LiSrAs (space group P4/nmm, #129) / PET-OMat-S (machine-learned potential) (remark: without LO-TO splitting) / highest zone-center phonon frequency: 381 cm⁻¹